Calculated properties

| formula | symmetry | case | measured | theory | remark | result |
|---|---|---|---|---|---|---|
| H2CdO2 | - | 2D slab, in-plane strain: -2%, biaxial | - | r²SCAN | - | lowest q = 0 optical phonon frequency ν_opt (minus sign if imaginary) 234.0 cm-1 |
| MgHgV3O8 | P63mc | - | - | PBE+U | - | heat of formation -2.23 eV/atom |
| PbSi | P3m1, trigonal | - | - | PBEsol | - | calculated density 7.860 g cm⁻³; mean nearest-neighbour distance 2.719 Å; unit-cell parameter a 3.790 Å; unit cell dimension c 11.98 Å; Si-site bond distance averaged over the first neighbor shell 2.613 Å |
| TiSiO4 | F-43m | - | - | PBE | - | Voigt–Reuss–Hill shear modulus 25.36 GPa; Young's modulus (Voigt–Reuss–Hill average) 70.70 GPa; C11 132.4 GPa; C12 100.5 GPa; C44 34.60 GPa |
| Cu2PI | P-6m2, hexagonal | at 3 GPa | - | PBE+D3(BJ) | - | V/N 20.8 Å^3/atom |
| GeSi2N4 | Cc | -1.5% biaxial strain in the (001) plane | - | PBEsol | - | V/N 9.9 Å^3/atom |
| Sr2ZrTiO6 | P4/mmm, tetragonal | ordering with P4/mmm symmetry, 33% of pairs unlike | - | PBE0 | doubtful: it includes the strain energy of another functional's geometry | energy per atom referenced to the Fm-3m atomic arrangement 22.88 meV per atom |
| Ta | Im-3m | - | shear modulus = 69.2 GPa (bcc), Young's modulus = 186 GPa (bulk), C11 = 260.9 GPa (single crystal, 300 K, adiabatic), C12 = 154.46 GPa (cubic, single crystal, 298 K) | r²SCAN | - | DOS near EF (about ±0.2 eV) 1.255 states/eV per atom; average band velocity magnitude at EF 6.181 10⁵ m/s; Voigt–Reuss–Hill shear modulus 67.15 GPa; Young's modulus (Voigt–Reuss–Hill average) 181.6 GPa; C11 276.4 GPa; C12 169.1 GPa |